Relaxed structures from a DFT study of B on Ge's site in GeO2 (P3121)

They can include metastable forms and reference structures, such as a clean host or a free molecule. Learned potentials proposed many of the starting structures, and made any amorphous part.

A periodic cell (BGe41O84, charge +1, net moment 2 μB), relaxed in HSE06:
126
Lattice="-2.4936 4.3191 -11.3491 12.4682 -4.3191 0 -9.9746 -8.6383 0" pbc="T T T"
Ge -6.106 -1.947 -11.347
Ge -3.581 2.391 -11.285
O 0.765 -4.732 -10.86
O -1.746 -0.372 -10.85
O -9.246 -4.747 -10.85
O -4.238 -4.704 -10.835
O -6.729 -0.405 -10.847
O 3.227 -0.417 -10.836
O 8.383 -0.367 -10.635
O 1.24 -7.313 -9.989
O -6.242 -2.993 -9.959
O -1.232 -2.955 -9.992
O 3.729 -3.004 -9.967
O 1.189 1.287 -9.994
O -3.706 -7.261 -9.931
O -3.757 1.306 -9.942
Ge -10.235 -4.329 -9.483
Ge -5.233 -4.309 -9.456
Ge -0.199 -4.254 -9.503
Ge 4.755 -4.312 -9.47
Ge -2.721 -0.004 -9.454
Ge 2.215 -0.013 -9.476
Ge 7.232 0.059 -9.43
O -6.249 -5.627 -8.961
O -1.276 -5.596 -9.008
O 3.738 -5.617 -8.954
O -3.731 -1.321 -8.957
O 1.214 -1.328 -8.946
O -1.305 3.032 -8.93
O 6.256 -1.189 -8.797
O -9.25 -3.916 -8.109
O -4.232 -3.918 -8.084
O 0.745 -3.909 -8.09
O 5.769 -3.88 -8.118
O -1.726 0.407 -8.083
O 3.195 0.41 -8.1
O -1.711 -8.02 -7.925
Ge -6.163 -6.694 -7.591
Ge 3.817 -6.693 -7.589
Ge -3.617 -2.374 -7.575
Ge 1.367 -2.371 -7.558
Ge -1.114 1.948 -7.573
Ge 6.368 -2.379 -7.509
O -4.526 -6.995 -7.068
B -1.103 -7.012 -7.125
O 0.53 1.736 -7.064
O 0.218 -7.01 -6.968
O -7.037 -2.612 -7.008
O -1.984 -2.619 -7.035
O 3.007 -2.604 -7.042
O 8.021 -2.584 -7.033
O -2.02 -6.307 -6.425
O 2.831 -6.045 -6.309
O 0.535 -10.362 -6.191
O -6.967 -6.018 -6.205
O -4.493 -1.707 -6.229
O 0.511 -1.731 -6.184
O 5.501 -1.749 -6.145
Ge -3.66 -6.374 -5.709
Ge -8.608 -6.252 -5.68
Ge 1.243 -6.304 -5.696
Ge 6.35 -6.283 -5.679
Ge 3.845 -1.963 -5.656
Ge -1.133 -1.95 -5.669
Ge 8.886 -1.982 -5.643
O 3.234 -9.036 -5.165
O -4.102 -4.79 -5.173
O 0.643 -4.761 -5.191
O 5.733 -4.748 -5.156
O 3.236 -0.42 -5.152
O -1.717 -9.075 -5.146
O -1.744 -0.411 -5.144
O -3.723 -7.392 -4.317
O 1.178 -7.364 -4.324
O -8.738 -7.315 -4.307
O -6.166 -3.06 -4.329
O -1.29 -3.002 -4.287
O 3.71 -3.033 -4.29
O 8.727 -3.026 -4.268
Ge -2.702 -8.686 -3.761
Ge 2.236 -8.64 -3.795
Ge -5.122 -4.342 -3.808
Ge -0.274 -4.311 -3.777
Ge 4.748 -4.328 -3.781
Ge 9.751 -4.333 -3.755
Ge 2.246 0.011 -3.784
O 1.222 -9.951 -3.272
O 3.741 -5.658 -3.302
O -6.147 -5.649 -3.307
O -1.284 -5.638 -3.285
O 1.209 -1.28 -3.258
O 8.712 -5.622 -3.242
O 6.247 -1.342 -3.245
O -6.727 -8.219 -2.419
O -1.722 -8.239 -2.397
O 3.213 -8.224 -2.416
O -4.155 -3.911 -2.423
O 0.729 -3.893 -2.42
O 5.737 -3.932 -2.401
O 10.725 -3.909 -2.373
Ge 1.382 -11.002 -1.895
Ge -6.079 -6.692 -1.912
Ge -1.13 -6.684 -1.895
Ge 3.86 -6.695 -1.909
Ge -3.612 -2.357 -1.865
Ge 1.354 -2.356 -1.898
Ge 6.354 -2.401 -1.866
O 3.022 -11.239 -1.385
O -4.452 -6.945 -1.365
O 0.517 -6.892 -1.39
O 5.497 -6.941 -1.378
O 2.995 -2.608 -1.396
O 7.992 -2.633 -1.322
O -1.973 -2.503 -1.313
O -6.946 -6.015 -0.558
O -4.487 -10.376 -0.512
O 0.535 -10.356 -0.508
O -1.974 -6.026 -0.524
O 3.016 -6.009 -0.547
O 7.987 -6.042 -0.494
O 0.534 -1.701 -0.5
Ge 3.893 -10.589 -0.026
Ge -1.112 -10.546 -0.005
Ge 6.334 -6.275 -0.005
Ge 1.373 -6.221 -0.03
Ge 3.84 -1.967 -0.015

A periodic cell (BGe41O84, net moment 1 μB), relaxed in HSE06:
126
Lattice="-2.4936 4.3191 -11.3491 12.4682 -4.3191 0 -9.9746 -8.6383 0" pbc="T T T"
Ge 1.458 -6.409 -11.267
Ge -1.123 -1.987 -11.34
Ge 1.291 2.439 -11.252
O 0.789 -4.872 -10.784
O -4.246 -4.73 -10.841
O -6.728 -0.409 -10.839
O -1.741 -0.443 -10.84
O 3.225 -0.4 -10.823
O 8.183 -0.4 -10.847
O -9.383 -4.717 -10.72
O -3.794 -7.332 -9.977
O -1.236 -3.075 -9.988
O -6.251 -3.003 -9.985
O 3.73 -3.006 -9.986
O -3.79 1.322 -10.019
O 1.526 -7.452 -9.898
O 1.205 1.316 -9.92
B -10.073 -4.211 -9.592
Ge -0.218 -4.382 -9.461
Ge -5.226 -4.306 -9.468
Ge 4.746 -4.316 -9.47
Ge 7.195 -0.005 -9.466
Ge -2.716 0.067 -9.495
Ge 2.238 0.008 -9.446
O 3.691 -5.602 -8.964
O -1.259 -5.671 -8.939
O -6.242 -5.605 -8.927
O 1.23 -1.311 -8.933
O 6.189 -1.321 -8.946
O -3.712 -1.209 -8.884
O -10.9 -5.204 -8.768
O -9.177 -3.973 -8.424
O -1.649 0.66 -8.255
O -1.784 -8.258 -8.089
O -4.215 -3.867 -8.121
O 0.744 -3.928 -8.078
O 5.74 -3.921 -8.094
O 3.246 0.419 -8.083
Ge 3.783 -6.75 -7.666
Ge -6.099 -6.686 -7.571
Ge -1.153 -6.729 -7.563
Ge 1.368 -2.39 -7.574
Ge 6.354 -2.383 -7.572
Ge -3.63 -2.334 -7.561
Ge -1.011 2.108 -7.574
O -4.459 -6.927 -7.055
O -7.052 -2.663 -7.104
O 3.011 -2.619 -7.059
O 8.003 -2.6 -7.065
O 0.47 -6.99 -7.022
O -1.994 -2.565 -7.032
O 0.559 1.705 -6.984
O 0.519 -10.261 -6.252
O 2.954 -6.19 -6.251
O -6.922 -6.032 -6.179
O -1.984 -6.046 -6.193
O -4.56 -1.728 -6.223
O 0.526 -1.741 -6.192
O 5.503 -1.748 -6.19
Ge -3.622 -6.276 -5.672
Ge 1.328 -6.345 -5.661
Ge 6.263 -6.309 -5.729
Ge -1.111 -1.957 -5.662
Ge 3.857 -1.968 -5.682
Ge 8.866 -1.924 -5.71
Ge -8.544 -6.28 -5.622
O -1.769 -9.052 -5.164
O 3.256 -9.066 -5.157
O 5.664 -4.774 -5.176
O -4.231 -4.729 -5.171
O -1.725 -0.413 -5.155
O 3.241 -0.431 -5.16
O 0.778 -4.784 -5.136
O -6.315 -3.061 -4.359
O 1.219 -7.4 -4.279
O -3.762 -7.337 -4.3
O -1.242 -3.037 -4.306
O 3.698 -3.023 -4.305
O 8.769 -2.977 -4.328
O -8.688 -7.331 -4.248
Ge 2.278 -8.675 -3.762
Ge -2.748 -8.647 -3.777
Ge -5.254 -4.324 -3.82
Ge -0.217 -4.336 -3.776
Ge 4.717 -4.328 -3.781
Ge 9.749 -4.301 -3.789
Ge 2.288 -0.027 -3.759
O -6.238 -5.656 -3.303
O -1.249 -5.631 -3.256
O 3.693 -5.63 -3.259
O 8.689 -5.59 -3.3
O 1.317 -10.017 -3.233
O 1.236 -1.305 -3.242
O 6.181 -1.286 -3.241
O -6.676 -8.256 -2.403
O -1.739 -8.235 -2.418
O 3.271 -8.243 -2.402
O -4.292 -3.873 -2.441
O 0.765 -3.907 -2.405
O 5.688 -3.881 -2.406
O 10.72 -3.932 -2.392
Ge -6.086 -6.697 -1.913
Ge -1.119 -6.703 -1.889
Ge 3.861 -6.694 -1.889
Ge 1.357 -2.366 -1.863
Ge -3.666 -2.339 -1.93
Ge 6.267 -2.337 -1.85
Ge 1.407 -11.059 -1.835
O -4.439 -6.906 -1.399
O 0.52 -6.945 -1.37
O 5.509 -6.892 -1.387
O -2.025 -2.591 -1.417
O 7.913 -2.597 -1.352
O 2.979 -2.566 -1.295
O 3.008 -11.371 -1.25
O -6.947 -6.028 -0.567
O 0.483 -10.373 -0.528
O -4.555 -10.301 -0.482
O 3.012 -6.071 -0.503
O -1.962 -6.044 -0.512
O 7.981 -6.007 -0.538
O 0.468 -1.734 -0.506
Ge -1.158 -10.596 -0.011
Ge -3.611 -6.262 -0.011
Ge 6.346 -6.249 -0.002
Ge -1.189 -1.932 -0.045

A periodic cell (BGe41O84, charge -1), relaxed in HSE06:
126
Lattice="-2.4936 4.3191 -11.3491 12.4682 -4.3191 0 -9.9746 -8.6383 0" pbc="T T T"
Ge -1.136 -2.078 -11.262
Ge -6.121 -1.952 -11.33
Ge -3.608 2.434 -11.273
O -9.208 -4.759 -10.838
O -4.25 -4.718 -10.838
O -1.723 -0.511 -10.782
O -6.742 -0.414 -10.821
O 3.204 -0.44 -10.844
O 0.684 -4.795 -10.748
O 8.345 -0.342 -10.691
O 1.234 -7.39 -10.034
O -3.731 -7.319 -9.994
O -6.255 -3.015 -9.958
O 3.711 -3.016 -9.976
O -3.733 1.285 -9.967
O 1.229 1.283 -9.983
O -1.299 -3.148 -9.904
Ge -10.224 -4.353 -9.481
Ge -5.233 -4.327 -9.456
Ge 4.75 -4.301 -9.442
Ge -2.726 -0.027 -9.448
Ge 2.247 -0.019 -9.449
Ge -0.307 -4.484 -9.323
Ge 7.381 0.183 -9.307
O -1.252 2.969 -8.953
O -6.253 -5.633 -8.943
O 3.737 -5.608 -8.921
O -3.768 -1.313 -8.924
O 1.216 -1.306 -8.913
O 6.348 -1.173 -8.878
O -1.288 -5.761 -8.752
O -9.237 -3.92 -8.117
O -4.262 -3.91 -8.073
O 0.768 -3.937 -8.054
O 5.761 -3.829 -8.109
O -1.737 0.386 -8.072
O 3.25 0.408 -8.092
O -1.703 -7.959 -7.935
Ge -6.092 -6.696 -7.568
Ge 3.787 -6.692 -7.555
B -1.15 -6.646 -7.568
Ge -3.633 -2.379 -7.554
Ge 1.358 -2.396 -7.558
Ge 6.396 -2.3 -7.57
Ge -1.109 1.923 -7.569
O 0.263 -6.827 -7.196
O -4.458 -6.942 -7.079
O 0.535 1.696 -7.056
O -7.049 -2.614 -7.005
O -1.999 -2.6 -7.021
O 3.01 -2.591 -7.047
O 8.019 -2.599 -7.026
O -1.849 -6.073 -6.389
O 0.553 -10.389 -6.184
O 2.83 -6.089 -6.25
O -6.958 -6.037 -6.205
O -4.513 -1.711 -6.21
O 0.509 -1.741 -6.181
O 5.512 -1.714 -6.183
Ge -3.444 -6.284 -5.813
Ge 1.138 -6.297 -5.826
Ge -8.597 -6.269 -5.686
Ge 6.331 -6.307 -5.664
Ge -1.128 -1.97 -5.652
Ge 8.885 -1.959 -5.66
Ge 3.87 -1.948 -5.678
O 3.235 -9.054 -5.187
O -4.106 -4.764 -5.214
O -1.679 -9.072 -5.115
O 5.692 -4.784 -5.133
O 0.728 -4.739 -5.145
O -1.724 -0.425 -5.129
O 3.243 -0.418 -5.147
O 1.106 -7.381 -4.431
O -3.658 -7.303 -4.391
O -8.734 -7.329 -4.309
O -6.173 -3.084 -4.317
O -1.274 -3.018 -4.269
O 3.729 -3.006 -4.3
O 8.718 -3.04 -4.303
Ge 2.18 -8.613 -3.869
Ge -2.709 -8.618 -3.797
Ge -5.103 -4.376 -3.844
Ge -0.244 -4.332 -3.775
Ge 4.729 -4.318 -3.762
Ge 9.747 -4.326 -3.764
Ge 2.254 0.004 -3.777
O 1.205 -9.945 -3.311
O -6.161 -5.645 -3.298
O 8.723 -5.628 -3.251
O 6.216 -1.267 -3.267
O -1.257 -5.631 -3.231
O 3.687 -5.589 -3.211
O 1.226 -1.29 -3.244
O 3.158 -8.202 -2.479
O -6.737 -8.21 -2.404
O -1.766 -8.22 -2.385
O -4.149 -3.93 -2.445
O 0.733 -3.897 -2.398
O 5.758 -3.888 -2.426
O 10.721 -3.885 -2.389
Ge 1.363 -10.969 -1.912
Ge -6.112 -6.67 -1.895
Ge -1.127 -6.697 -1.86
Ge 3.809 -6.71 -1.885
Ge -3.607 -2.378 -1.881
Ge 1.353 -2.365 -1.876
Ge 6.37 -2.346 -1.909
O 3.005 -11.202 -1.407
O 5.456 -6.956 -1.383
O 3 -2.616 -1.378
O 8.006 -2.577 -1.38
O 0.5 -6.971 -1.323
O -4.485 -6.93 -1.345
O -1.977 -2.515 -1.306
O -6.995 -5.992 -0.554
O -4.471 -10.37 -0.528
O 0.515 -10.307 -0.542
O 2.986 -6.134 -0.464
O 7.953 -6.072 -0.537
O -1.989 -6.03 -0.499
O 0.526 -1.715 -0.49
Ge -1.114 -10.572 0
Ge 3.842 -10.59 -0.005
Ge 6.315 -6.295 -0.018
Ge 3.867 -1.977 -0.008
